Calculated properties

With PBEsol + Kubo-Greenwood, we obtain for randomly placed Y atoms on Al sites in Al3Y (space group P63/mmc) (6.2 per 100 lattice sites, or 8% of the Al sites, atoms at rest, averaged over directions) a ρ$_{res}$ of 122 micro-ohm cm and a residual electrical resistivity normalized by defect concentration of 20 μΩ cm per % of sites.
With HSE06 ΔSCF, we obtain for an N atom (bonded to 1 Si at 1.76 Å and 3 Ga at 1.93 to 2.00 Å; 2.0 Å from the defect's centre; 0.9 Å into the GaN from the interface) at a Ga dangling bond (backed by three N) (charge 0; spin moment 1 μB; 0.7 Å into the GaN from the interface) in a stack of GaN(1$\bar{1}$00) with an overlayer of SiO$_{2}$ (remark: atoms' shifts narrowly missed their lab check; one small model of the interface; the mean of any spin-split line) a N 1s CLS vs. the mean BE in the defect-free GaN interior of -0.06 eV.
With HISS, we obtain for N on O's site next to a vacancy of O in monoclinic HfO2 (space group P21/c) (on the O site with 3 Hf neighbours at a mean 2.08 Å and the O site with 3 Hf neighbours at a mean 2.08 Å, net spin 1 μB at charge +2 and 0 μB at charge +1, in a metastable form at charge +1) (remark: one charge is never the lowest (negative U); such values missed their lab check) a vertical luminescence energy for conduction-band electron capture, initial defect charge +2 of 2.74 eV and a vertical photoionization energy for electron emission from charge state +1 of 5.35 eV.
With harmonic transition-state theory on rev-vdW-DF2, we obtain for the Si$_{2}$H$_{6}$* → SiH$_{3}$SiH$_{2}$* + H* step on Ni/Si-terminated NiSi(111) carrying 0.6 preadsorbed 1,4-diisopropyl-1,4-diazabutadiene (iPr-dad) ligands per nm² (1.54 nm² cell, iPr-dad: 1,4-diisopropyl-1,4-diazabutadiene) (remark: this method missed its lab check on clean surfaces' barriers; an adsorbed state may be short-lived) a log10(k$_{1}$/s⁻¹), forward step, T = 200 °C of 12.9, a log10(k$_{1}$/s⁻¹), forward step, T = 300 °C of 12.9 and a log10(k$_{1}$/s⁻¹), forward step, T = 400 °C of 13.0.
Calculations on an ordered monolayer of the amine C10H6F17N (R-NH2 → RNH2*, R = 1H,1H,2H,2H-perfluorodecyl) on bare wurtzite ZnO(10-10) (1.99 molecules per nm², 1 per cell) with r²SCAN+rVV10 on rev-vdW-DF2 geometries (remark: not checked against measurements) yield a monolayer formation energy per molecule from the uncoated substrate and the vapor (negative values favorable) of -2.47 eV.
Calculations on AlH$_{3}$Cl* → AlH$_{2}$Cl* + H* on θ-CuAl$_{2}$(101) (Al/Cu-terminated) with optB88-vdW//rev-vdW-DF2 (remark: this method puts whole depositions too far uphill) yield an energy of reaction with all species adsorbed separately of -0.34 eV.
Calculations on an added Al atom in a-Ge$_{2}$As$_{3}$Se$_{5}$ (E$_{F}$ − E$_{VBM}$ = E$_{g}$/2) with r2SCAN meta-GGA (remark: not checked against measurements; a learned potential made the glass; the guest binds to a flaw of the glass in some cells) yield an energetically favoured charge state of 1 e.
Calculations on a bilayer of WSiGeN4 (N-Ge-N-W-N-Si-N from the bottom) on MoSi2N4 sliding from AbBcBbA BaAcAaB to AbBcBbA CbBaBbC stacking (site order bottom to top, uppercase = anion, coherently strained layers) with DFT-LDA (remark: not checked against measurements) yield a lattice constant of 2.905 Å, a change in the electrostatic potential rise from the vacuum below to the vacuum above of -100.5 mV, a magnitude of ΔP_2D/2 on switching (out-of-plane dipole per unit area) of 0.445 pC/m, a sliding barrier (out of AbBcBbA BaAcAaB stacking) of 39.31 meV per unit cell, a sliding barrier per area (out of AbBcBbA BaAcAaB stacking) of 5.379 meV/Å² and a sliding barrier (out of AbBcBbA CbBaBbC stacking) of 0.34 meV per unit cell.
With LC-ωPBE-D3(BJ)/SMD//B3LYP-D4, we obtain for GeH$_{3}$-H Ge-H oxidation by H$_{2}$O$_{2}$ with HF, aqueous (one-step oxidation by 1 molar preassociated etchant with 3 added explicit waters) (remark: this method missed its lab check; the change with temperature is unreliable; B3LYP-D4 and ωB97M-V disagree, so the saddle may be misplaced; ωB97M-V's barriers for Ge and SiGe are far above those from measured etch rates) a log10 of the Eyring rate constant per bond (s⁻¹) at 80 °C and 1 M preassociated etchant of -13.9.
With HSE06 hybrid DFT, we obtain for a C$_{\mathrm{Al}}$-Ga$_{\mathrm{Al}}$ pair in sapphire (aluminum oxide) (charge +2, spin 1/2, about C1 symmetry, nucleus: Al with 5 O at 1.80 to 1.94 Å, 1.88 Å from the atom with the most spin) (remark: the isotropic part lacks core polarization) a ²⁷Al isotropic hyperfine coupling constant of -19.0 MHz and a ²⁷Al dipolar hyperfine coupling b (A$_{∥}$ = a$_{iso}$ + 2b) of 1.07 MHz.
With PBEsol on rescaled r²SCAN geometries, we obtain for I$_{\mathrm{i}}$ in aluminum (space group Fm$\bar{3}$m) (ground-state configuration, I kicks out Al and occupies its site, 13 Al neighbours, host Al off lattice sites, μ_I from I2(g)) (remark: not checked against measurements; the small cell strains the interstitial, raising its energy) a solution energy without ZPE correction of 5.21 eV and an energy of solution corrected for zero-point vibrations using r2SCAN frequencies of 5.23 eV.
With r2SCAN meta-GGA, we obtain for H interstitial near the interface of SiO$_{2}$ on the (0001) and (000-1) faces of 4H-SiC, model 3 (5.0 Å into the amorphous SiO2 from interface 1, the Si face, (0001), of 4H-SiC against SiO2, bonded to 1 O at charge +1, bonded to 1 Si at charge -1, Fermi level at the VBM of 4H-SiC, against H2 molecules) (remark: one site in one model; not checked against measurements) a ΔE$_{f}$, charge state +1 of 0.12 eV, a ΔE$_{f}$, charge state 0 of 2.26 eV and a ΔE$_{f}$, charge state -1 of 3.27 eV.
Calculations on the recoil ejection of CH from the surface of diamond(100)-(2×1), with one H on each dimer atom (whole CH group kicked along the outward surface normal, 3 C–C bonds to the surface, group's C atom 1.01 Å below the topmost atom, 1.01 nm² cell, 0 K) with PBEsol on r²SCAN geometries (remark: the same calculation in r2SCAN missed its lab check on differences between elements' cohesive energies) yield a single-point removal energy of neutral CH with no geometry optimization of 12.37 eV.
With r²SCAN+rVV10, we obtain for polar orthorhombic (Pca21) HfO2 with Sc on 6.25% of the cation sites and H on 3.12% of the anion sites (stress-free, one quasi-random Hf30Sc2O62H2 cell, uniform polarization reversal with the polar and spacer layers swapping roles) (remark: another path to the same state is lower) a volume per cation at the transition state of 35.12 Å^3 and a computed band gap (at the transition state) of 5.06 eV.
With LAK on r²SCAN geometries, we obtain for W-substituted R3m InGaZnO$_{4}$ (Ga-site fraction 4%, dopant density 4.9×10²⁰ cm⁻³) (Ga and Zn each in their own layers, supercell of neutral dopants, lattice constants from undoped r2SCAN, 3m dopant site, SOC not included) (remark: not checked against measurements; another form is close in energy, and other methods may prefer it) an E − E$_{VBM}$ of the second-lowest majority-spin W d level in the conduction band, band average of 3.73 eV, a second-lowest majority-spin W d conduction-band level bottom above the VBM of 3.63 eV, an upper edge of the second-lowest majority-spin W d resonance in the conduction band relative to the VBM of 3.86 eV, an electron occupancy of the next-to-lowest majority-spin W d level lying in the conduction band of 0.0 % and a fraction on the tungsten atom of the second-lowest majority-spin W d level in the conduction band of 57 %.
With ωB97M-V/C-PCM//B3LYP-D4 with no outer waters and a literature proton hydration energy, we obtain for [Au(C$_{2}$H$_{8}$NO)(OH)(H$_{2}$O)$_{2}$]³⁺(aq) ⇌ [Au(C$_{2}$H$_{6}$NO)(H$_{2}$O)$_{2}$]²⁺(aq) + H$_{2}$O(aq) + H⁺(aq) (ligand, in any protonation state: ethanolamine) (remark: the same calculation in ωB97M-V/SMD missed its lab check; a structure keeps a stray imaginary mode) a −log K$_{a}$ at 25 °C of -22.8.
With binary-encounter-Bethe (BEB) theory on G0W0 levels//ωB97X-D3(BJ), we obtain for gaseous AsH(SiH3) (name: hydrido(silyl)arsenic) (remark: not checked against measurements) an electron-impact TICS at 10 eV of 0.118 Å², an electron-impact TICS at 12 eV of 0.764 Å², an electron-impact TICS at 15 eV of 2.41 Å², an electron-impact TICS at 20 eV of 4.90 Å², an electron-impact TICS at 30 eV of 7.97 Å² and an electron-impact TICS at 50 eV of 9.56 Å².
Calculations on F on O's site next to Ga on Zr's site in monoclinic ZrO2 (space group P21/c) (charge +1, spin 1/2, on the O site with 3 Zr at a mean 2.09 Å, about C1 symmetry, nucleus: Zr with 7 O at 2.04 to 2.33 Å, 2.33 Å from the atom with the most spin) with HSE06 hybrid DFT (remark: a lower, rearranged state exists; the isotropic part is numerically unsure by about 3 MHz; the isotropic part lacks core polarization) yield a smallest-magnitude principal value of the ⁹¹Zr hyperfine tensor of 6.70 MHz, a zirconium-91 principal hyperfine coupling (intermediate in magnitude) of 7.14 MHz and a ⁹¹Zr hyperfine interaction tensor eigenvalue of greatest magnitude of 8.07 MHz.
Calculations on the band of the antisymmetric C-H stretch of CH3 bonded to N (one mode per cell) at the reacting site after the step N-Hf(NH2)(NEtMe)2* + NH3 → N-Hf(NH2)2(NEtMe)* + HNEtMe (earlier: Hf(NEtMe)4 binds at N-H and loses NEtMe as HNEtMe, then NH3 replaces the grafted group's NEtMe with NH2, releasing HNEtMe) on β-Si$_{3}$N$_{4}$(0001) covered with NH$_{2}$ (6.0 nm⁻²) and NH (6.0 nm⁻²) (A$_{cell}$ = 1.5 nm²) with rev-vdW-DF2 (remark: such values missed their lab check in r2SCAN+rVV10; the product may have lower forms) yield an ω$_{harm}$ of 2997 1/cm.
With r²SCAN on HSE06 geometries, we obtain for a Ti$_{\mathrm{Mg}}$-V$_{\mathrm{Mg}}$ pair in magnesium oxide (charge -2, spin 1, about C2v symmetry, nucleus: O with 5 Mg at 2.02 to 2.11 Å and 1 Ti at 2.20 Å, 2.2 Å from the atom with the most spin, mean of 2 alike) (remark: in a test radical the isotropic part was over 25% off the all-electron value) a ¹⁷O isotropic hyperfine coupling constant of -2.35 MHz and an anisotropic ¹⁷O hyperfine coupling constant b (A∥ = a + 2b) of 1.55 MHz.
With harmonic transition-state theory on optB88-vdW//rev-vdW-DF2, we obtain for the elementary step CH$_{2}$CHC* + O* → CHCHC* + OH* on Pt(111) (remark: the same calculation in rev-vdW-DF2 missed its lab check on barriers) a log10 of the forward reaction rate per site in s⁻¹ at unit coverages and 200 °C of -0.8, a log10 of the forward reaction rate per site in s⁻¹ at unit coverages and 300 °C of 1.6, a log10 of the forward reaction rate per site in s⁻¹ at unit coverages and 400 °C of 3.3 and a log10 k$_{b}$ (s⁻¹ per site, unit coverages) at 300 °C of 5.1.
Calculations on the reaction Ru(CH3C(O)CHC(CH2)O)(acac)* → Ru(acac)* + CH3C(O)CHC(CH2)O* on Al/Ru-terminated RuAl(110) (acac: acetylacetonate) with harmonic transition-state theory on rev-vdW-DF2 (remark: this method missed its lab check on barriers; DFT didn't follow the whole path) yield a log10(k$_{1}$/s⁻¹), forward step, T = 200 °C of 0.6, a log10(k$_{1}$/s⁻¹), forward step, T = 300 °C of 3.0, a log10(k$_{1}$/s⁻¹), forward step, T = 400 °C of 4.7 and a log10 k$_{b}$ (s⁻¹ per site, unit coverages) at 300 °C of -1.9.
With r²SCAN with half a core hole, we obtain for an O atom (neighbours Ga at 1.92 Å (which has 4 O), Zn at 1.96 Å (4 O), Zn at 2.07 Å (4 O), Zn at 2.08 Å (4 O); 2.9 Å from the defect) at an O vacancy (charge +2; the missing O was bonded to 2 In and 2 Zn; nearest metals In at 2.4 Å, Zn at 2.4 Å, In at 2.4 Å, Zn at 2.5 Å and Zn at 3.2 Å) in InGaZnO$_{4}$ (amorphous, quench rate = 270 K/ps) (broadened by 1 eV, energy scale aligned to the experimental peak of ZnO) (remark: such values missed their lab check; a learned potential made the glass) a photon energy at which the O K-edge absorption cross section first reaches 0.25 Mb of 532.55 eV, an O K-edge XAS centroid (528–548 eV) of 538.54 eV and a X-ray energy at which the O K-edge absorption has its only peak of 535.6 eV.
With r²SCAN on HSE06 geometries, we obtain for Mo$_{\mathrm{i}}$ in gallium nitride (charge +3, spin 3/2, about Cs symmetry, nucleus: Mo with 6 N at 2.04 to 2.45 Å and 5 Ga at 2.44 to 2.69 Å, part of the defect and with the most spin) (remark: transition-metal guests' couplings missed their lab check; the orbital term is left out, and may be large) an isotropic ⁹⁵Mo hyperfine coupling a of 66.2 MHz and an anisotropic ⁹⁵Mo hyperfine constant b (A∥ = a + 2b) of -0.99 MHz.